First-principles data

With RPBE + harmonic transition-state theory on rescaled r2SCAN geometries and vibrations, we obtain for S diffusing interstitially in WC (P-6m2, hexagonal) (S on the C site with that C atom displaced, slowest direction, along [001]) (remark: not checked against measurements; the small cell strains the saddle, raising its energy; a lower path may have been missed; most of the impurity would be trapped at vacancies, so a measured diffusivity would be lower) a log10 of the diffusion coefficient in m²/s at 100 °C of -72.8, a log10 of the diffusion coefficient in m²/s at 400 °C of -43.5, a log10 of the diffusion coefficient in m²/s at 800 °C of -30.0, an activation energy for diffusion from the Arrhenius slope at 400 °C of 4.86 eV and a log₁₀ of the diffusivity prefactor in m²/s at 400 °C of -7.1. Calculations on an Ir dopant on a Ga site in GaAs (charge +1, spin 1/2, about C3v symmetry, nucleus: As with 4 Ga at 2.45 to 2.46 Å, 6.22 Å from the atom with the most spin, mean of 3 alike) with r2SCAN on HSE06 geometries (remark: sensitive to the k-mesh; rough, as it's sensitive to the k-mesh) yield a C$_{Q}$(⁷⁵As) of 11.2 MHz. With rev-vdW-DF2, we obtain for CH$_{2}$CH(a) → CH$_{2}$C(a) + H(a) on the Ir(100) facet (remark: this method missed its lab check) an activation energy from the adsorbed reactant of 0.80 eV. With HSE, we obtain for interstitial O near the interface of amorphous HfO2 on amorphous SiO2 (3.4 Å into the amorphous HfO2 from interface 2, bonded to 2 O at charge +2, bonded to 4 Hf at charge -2) (remark: one site in one model; includes a wider rearrangement of the stack; the defect moves or rebonds away from this site; this method missed its lab check) an effective U for charge state -1 of -1.08 eV. With r2SCAN ΔSCF, we obtain for an O atom (neighbours Zn at 1.98 Å (which has 4 O), Zn at 2.02 Å (4 O), Zn at 2.10 Å (3 O), Zn at 2.16 Å (4 O), Zn at 2.30 Å (4 O); 2.86 Å from the defect) at an O vacancy (charge 0; the missing O was bonded to 4 Zn; nearest metals Zn at 1.5 Å, Zn at 1.5 Å, Zn at 1.9 Å, Zn at 2.4 Å and Zn at 3.4 Å) in amorphous Ga-Zn oxide (Ga:Zn = 1:5) (remark: not checked against measurements; a learned potential made the glass) an O 1s core-level binding energy shift relative to the O average in the defect-free film of -0.23 eV. Calculations on the reaction Cu(hfac)2* → Cu(CF3C(O)CC(CF3)O)(hfac)* + H* on Al/Cu-terminated η2-CuAl(001) (axes b < c < a) (hfac: hexafluoroacetylacetonate) with rev-vdW-DF2 (remark: this method puts whole depositions too far uphill) yield a reaction energy with each species adsorbed separately of -0.17 eV. Calculations on the reaction Ru(chd)(CO)3* → Ru(CO)3* + chd* on Ru(10-15) precovered with 5.9 O per nm² (1.69 nm² cell, chd: 1,3-cyclohexadiene) with harmonic transition-state theory on r2SCAN+rVV10//rev-vdW-DF2 (remark: the same calculation in rev-vdW-DF2 missed its lab check on clean surfaces' barriers; the barrier may be far too high, as the path may not begin at the reactant's lowest pose; the layer rearranges into a higher form than its reference, and a lower one may exist; the search may have missed a lower arrangement of the layer; DFT didn't follow the whole path; may be too fast, as any rise to the separated fragments isn't counted) yield a log10 of the unblocked reaction probability per gas-surface encounter at 300 °C (no blocking by the layer) of 0.0. Calculations on the complex formed by a Mg dopant on an In site and a Zr dopant on an In site in bixbyite In$_{2}$O$_{3}$ (charge +1, spin 1/2, on the In site with 6 O at a mean 2.18 Å and the In site with 6 O at a mean 2.19 Å, about C1 symmetry, nucleus: In with 5 O at 2.09 to 2.19 Å, 2.58 Å from the atom with the most spin) with HSE (remark: the isotropic part lacks core polarization) yield a ¹¹⁵In hyperfine A-tensor eigenvalue with the smallest absolute value of -213 MHz, an intermediate-magnitude principal value of the ¹¹⁵In hyperfine tensor of -217 MHz and a principal ¹¹⁵In hyperfine coupling constant of largest magnitude of -219 MHz.